Simulation summary

Formula & Symmetry & Case & Theory & Remark & Result & lab value \\
\hline
tetragonal HfMo$_{2}$VC$_{4}$ (hafnium molybdenum vanadium carbide) & I4/mmm & - & PBEsol & - & bulk modulus 318 GPa & - \\
V2TeSe3 & P-3m1 & - & PBEsol+DMFT & - & highest long-lived on-site d-electron moment in the paramagnetic (PM) phase 0.941 μB; largest equal-time local magnetic moment of any d shell 2.027 μB; mass enhancement m*/m 1.716 & - \\
trigonal Mg$_{2}$PbHgTe$_{4}$ (magnesium lead mercury telluride) & P3m1 & - & PBEsol & doubtful: two programs disagree under PBEsol & directionally averaged hole effective mass (harmonic mean) 0.776 m_0 & - \\
LaHI2 & R3m & - & rVV10 & - & Hill-averaged shear modulus G$_{H}$ 14.86 GPa; Young's modulus E in the Hill approximation 37.39 GPa; c$_{11}$ 68.06 GPa; c$_{12}$ 17.54 GPa; c$_{13}$ 10.13 GPa & - \\
trigonal BaCaLi$_{2}$P$_{2}$ (barium calcium lithium phosphide) & P-3m1 & - & HSE06 & - & calculated bandgap energy 1.4 eV & - \\
orthorhombic Hg1 Mg2 S1 Te2 & Imm2 & - & PBEsol & - & formation energy per atom -0.7 eV per atom & - \\
trigonal ZrRuCl$_{6}$ (zirconium ruthenium chloride) & P31m & - & rVV10 & - & electron effective mass m* 2.08 m_0 & - \\
BaPt3O6 & Cmmm & - & MS2 & - & density of states N(E) averaged over approximately E$_{F}$ ± 0.2 eV 0.222 states/eV per atom & - \\
monoclinic Al3 As3 Ga1 P1 & Cm & - & r²SCAN & - & mean atomic volume 22 Å³/atom & - \\
gamma′-GaSe & R-3m & - & HSE06+D3 & - & calculated bandgap energy 1.8 eV & GaSe (layered): band gap = 2.05 eV \\
rhombohedral Ga2 In2 P3 Sb1 & R3m & - & PET-OMAD-S (machine-learned potential) & without LO-TO splitting & highest Γ-point phonon frequency 350 1/cm & - \\
hexagonal At3 Ca1 Na1 & P6$_{3}$/mmc & pressure: 2 GPa & PBEsol & without LO-TO splitting & highest Γ-point phonon frequency 265 1/cm & - \\
tetragonal intermetallic VPd$_{7}$ & I4/mmm & - & HSE06 & - & bulk modulus 187 GPa & - \\
Li2Cd2BrCl5 & P1 & - & MACE-MPA-0 (machine-learned potential) & without LO-TO splitting & highest Γ-point phonon frequency 262 1/cm & - \\
CaF2 & Fm-3m & +0.75% uniaxial strain along [110] & PBEsol & - & min. optical phonon freq. at Γ (imag. as negative) 241.5 1/cm; isotropic average of the lattice thermal conductivity tensor at 300 K 8.388 W m-1 K-1; average κ$_{L}$ at 300 K (isotopically pure) 8.424 W m-1 K-1 & unstrained CaF2 (cubic, Fm-3m): thermal conductivity = 9.71 W/(m K) (single crystal, 309 K) \\
Ti2VB6 & P6/mmm & - & r²SCAN & - & ρ$_{ph}$(300 K) in the ab plane 7.160 μΩ-cm; c-axis resistivity due to electron-phonon scattering at 300 K 7.018 μΩ-cm; electron-phonon coupling parameter 0.244; electron mean free path (EMFP) at 300 K 14.97 nm & - \\